Simulation summary

| Compound | System | Method | Remark | Result |
|---|---|---|---|---|
| α-cristobalite SiO2(101) with 4.9 Si-H per nm² | surface Si atom (bonded to 4 O; 1.5 Å below the surface's top heavy atom; one of 4 alike) | HSE06 ΔSCF on r2SCAN+rVV10 geometries | its lab check passed, but had no case like this | core-level Si 2p3/2 binding energy (from the vacuum level, calibrated to one measured line) 108.34 eV |
| bare Si(100), with buckled dimers (p(2×2)) | surface Si atom (bonded to 3 Si, and to Si of the adsorbate; 0.3 Å below the adsorbate-free surface's top heavy atom) beside reacted SiCl4 (split into Cl3Si (on Si) and Cl (on Si)), coverage 0.85 per nm² | PBEsol ΔSCF on r2SCAN+rVV10 geometries | its lab check passed, but had no case like this; other products may be lower | core-level Si 2p3/2 binding energy (from the vacuum level of the adsorbate-free surface, calibrated to one measured line) 104.55 eV; core-level Si 2p3/2 binding-energy shift (relative to the substrate's own line) 0.21 eV |